RPBE on rescaled r2SCAN geometries gives a freestanding 0.64-nm-thick (110)-oriented thin film of AlIr in Pm-3m (3 atomic layers, with 7.9 F atoms/nm² adsorbed in an ordered layer on the top face) a Fermi-level DOS normalized per conductor atom of 0.501 states/(eV atom).
r2SCAN on PBEsol geometries gives N lattice sites left vacant at random in ditungsten nitride in I4$_1$/amd (12.0 per 100 lattice sites, or 36% of the N sites) a density of states at the Fermi level of 0.50 states/(eV atom).
LDA on PBEsol geometries gives non-crystalline Al$_5$W (melt-quenched) (remark: a learned potential made the glass) a density of states at the Fermi level of 0.40 states/(eV atom) and an energy above the P6322 crystal of 0.197 eV/atom.
LDA on PBEsol geometries predicts that amorphous Ni2Si (melt-quenched) (remark: a learned potential made the glass) has a density of states at the Fermi level of 0.50 states/(eV atom) and an energy above the Pnma crystal of 0.145 eV/atom.
r2SCAN on rescaled PBEsol geometries predicts that a freestanding [110]-oriented nanowire, 1.95 nm in diameter, of platinum in Fm-3m (55 atoms per repeat) has a density of states at the Fermi level of 1.82 states/(eV atom).
RPBE on rescaled r2SCAN geometries predicts that a freestanding 3.01-nm-thick (111)-oriented thin film of ruthenium aluminide in Pm-3m (35 atomic layers, both faces Al-terminated) has a density of states at the Fermi level of 0.905 states/(eV atom).
r2SCAN meta-GGA predicts that a freestanding [0001]-oriented nanowire, 0.96 nm in diameter, of palladium silicide in P-62m (18 atoms per repeat, as Pd12Si6) has a density of states at the Fermi level of 0.374 states/(eV atom).
DFT (PBEsol) gives randomly distributed substitutional Si on Ta sites in tantalum disilicide in P6$_2$22 (3.2 per 100 lattice sites, or 10% of the Ta sites) (remark: many defects may have changed form on relaxing) a density of states at the Fermi level of 0.32 states/(eV atom).
LDA on PBEsol geometries predicts that randomly placed Al vacancies in Al3Nb in I4/mmm (D022 structure, 12.0 per 100 lattice sites, or 16% of the Al sites) (remark: the lattice partly rebuilt itself on relaxing; a cell changed shape, which a film might not allow; not fully relaxed) has a density of states at the Fermi level of 0.51 states/(eV atom).
LDA on PBEsol geometries predicts that randomly distributed substitutional Si on W sites in tungsten in Im-3m (6.0 per 100 lattice sites) has a density of states at the Fermi level of 0.43 states/(eV atom).
RPBE on rescaled r2SCAN geometries gives a free-standing 1.36 nm thick (110) film of Ir in Fm-3m (10 atomic layers) a density of states at the Fermi level of 1.26 states/(eV atom).
r2SCAN on PBEsol geometries gives Si lattice sites left vacant at random in osmium monosilicide in Pm-3m (6.1 per 100 lattice sites, or 12% of the Si sites) a density of states at the Fermi level of 0.44 states/(eV atom).
r2SCAN meta-GGA gives a freestanding 1.3-nm-thick (0001)-oriented thin film of tantalum nitride in P-6m2 (9 atomic layers, both faces Ta-terminated) (remark: magnetic here, unlike the bulk, perhaps spuriously; functionals differ widely on its moments; another spin state competes) a density of states at the Fermi level of 0.279 states/(eV atom).
DFT (PBEsol) predicts that randomly distributed substitutional Si on Ta sites in tantalum in Im-3m (3.0 per 100 lattice sites) has a density of states at the Fermi level of 1.2 states/(eV atom).
PBEsol on rescaled r2SCAN geometries gives a freestanding 3.07-nm-thick (111)-oriented thin film of scandium trialuminide in Pm-3m (13 atomic layers, with 3.5 H atoms/nm² adsorbed in an ordered layer on the top face) a Fermi-level DOS normalized per conductor atom of 0.338 states/(eV atom).
PBEsol on rescaled r2SCAN geometries gives a freestanding 0.46-nm-thick (111)-oriented thin film of titanium aluminide in P4/mmm (indices of the four-atom cell, 2 atomic layers) (remark: a lower magnetic state may have been missed) a density of states at the Fermi level of 1.06 states/(eV atom).